Simulation summary

r2SCAN+rVV10 run on octafluorocyclobutane adsorbed on bare Ge(100), with buckled dimers (p(2×2)), coverage 0.78 per nm², intact finished: sum of the net atomic Bader charges over the adsorbate = -0.08 e, change in vacuum level on adsorption = -0.10 eV
rev-vdW-DF2 run on Ti(NH2)Cl adsorbed on N/Ti-terminated TiN(100) finished: Bader net charge Q_ads = -0.09 e, work function change upon adsorption at one adsorbate per 1.07 nm² = 0.23 eV, maximum harmonic vibrational wavenumber of the adsorbate = 3439 1/cm
rev-vdW-DF2 run on SiH₃SiH₂SiH₂(ads) on the mixed Mo–Si termination of tetragonal MoSi₂(110) (remark: a bond is so stretched that an adsorbate may be little more than its pieces) finished: Bader net charge Q_ads = -0.65 e, work function change upon adsorption at one adsorbate per 1.25 nm² = 0.02 eV, maximum harmonic vibrational wavenumber of the adsorbate = 2111 1/cm
rev-vdW-DF2 run on Al(N(CH3)2)(dmap) adsorbed on Al/Ni-terminated NiAl(110), dmap: 1-dimethylamino-2-propoxide finished: Bader net charge Q_ads = 0.32 e, work function change upon adsorption at one adsorbate per 1.64 nm² = -1.72 eV, maximum harmonic vibrational wavenumber of the adsorbate = 3060 1/cm